First-principles data

orthorhombic W2Cr3Si (Amm2, no. 38) | AM05 | density of states within about 0.2 eV of the Fermi level 0.684 states/eV per atom
hexagonal FrYO2 (P6_3/mmc, no. 194) | DFT-LDA | hole mass (harmonic mean over directions) 0.775 m_e
rhombohedral K2InBiCl6 (R3, no. 146) | PET-MAD-S 1.6 (machine-learned potential) | volume 33.8 Å³ per atom
tetragonal TaVPd2 (P4mm, no. 99) | vdW-DF3-opt1 | volume 15.1 Å³ per atom
tetragonal HfGeN2O (I4mm, no. 107) | LAK | theoretical smallest direct gap 1.646 eV
trigonal Ge2SnS3Se3 (P3m1, no. 156) | optB88-vdW (remark: doubtful: it includes the strain energy of another functional's geometry) | energy of formation -0.22 eV per atom
monoclinic Ag2HgSiSe3Te (Cm, no. 8) | N12 | volume 26.9 Å³ per atom
trigonal BaMg2N2 (P-3m1, no. 164), P = 12 GPa | r2SCAN meta-GGA (remark: without LO-TO splitting) | top optical phonon 553 cm⁻¹
Al4InNAs4 (Imm2) | r2SCAN meta-GGA | mean electron mass 0.13 electron masses
tetragonal In4PAs2Sb (I-42m, no. 121) | GFN1-xTB (tight binding) | volume 29.1 Å³ per atom
trigonal InAl3P3As (P3m1, no. 156), at the lattice parameters of InGa3P3As | PET-MAD-S 1.6 (machine-learned potential) | lowest optical phonon at the zone centre (negative if imaginary) 57.36 cm⁻¹
rhombohedral CaCu2Si (R-3m, no. 166) | HSE06 hybrid DFT | volume 18.3 Å³ per atom